Calculated properties

tetragonal ordered Ge<sub>0.25</sub>Si<sub>0.75</sub> (P-4m2), under biaxial strain of -4.5% in the (001) plane, other dimensions fixed
functional: PBEsol
theoretical VBM–CBM gap: 0.00 eV

MgCdZn2O4 (Pm), +0.8% biaxial strain in the (001) plane
functional: HSE06@PBE
theoretical VBM–CBM gap: 2.24 eV

orthorhombic In<sub>2</sub>Ga<sub>3</sub>N<sub>2</sub>As<sub>3</sub> (Imm2)
functional: PBE
D<sub>calc</sub>: 5.664 g/cm3
mean NN distance: 2.320 Å
lattice constant a: 3.880 Å
b lattice parameter: 3.885 Å
lattice constant c: 26.90 Å
⟨d⟩ from the N site to its 4 NNs: 2.195 Å

orthorhombic sodium peroxide (Immm), (010) in-plane biaxial strain of -2.4%
functional: GW (G0W0@PBE)
theoretical VBM–CBM gap: 5.01 eV

hexagonal Co<sub>6</sub>PtNi (P-6m2)
functional: BLYP
N(E) within ~0.2 eV of E<sub>F</sub>: 0.693 states/eV per atom
spin polarization ratio near the Fermi energy: -52.80 %
highest spin magnetic moment among all atomic sites: 1.660 μ_B

monoclinic Ba<sub>2</sub>SrTi<sub>3</sub>O<sub>9</sub> (Pm)
functional: MACE-MPA-0 (machine-learned potential)
volume per atom: 13.1 Å³/atom

La2O2Se (P-3m1)
functional: PBE
theoretical direct band gap: 2.588 eV

monoclinic ordered In<sub>0.75</sub>Al<sub>0.25</sub>As (Cm), Cm ordered phase, 46% dissimilar pairs
functional: PET-OMat-S (machine-learned potential)
volume per atom: 27.9 Å³/atom

cubic AgCu<sub>2</sub>Sn (F-43m)
functional: LDA
N(E) within ~0.2 eV of E<sub>F</sub>: 0.205 states/eV per atom
⟨v<sub>F</sub>⟩: 12.72 10⁵ m/s

hexagonal CaHfCu<sub>10</sub> (P6/mmm)
functional: PET-OMat-S (machine-learned potential)
remark: without LO-TO splitting
highest optical phonon frequency at Γ: 314 1/cm

monoclinic PbGeO<sub>2</sub> (Cm)
functional: rev-vdW-DF2
electron effective mass: 0.50 m₀

monoclinic bismuth disulfide (C2/m), +1.6% [100] uniaxial strain
functional: PBE
remark: doubtful
hole effective mass (harmonic mean over directions): 0.395 m₀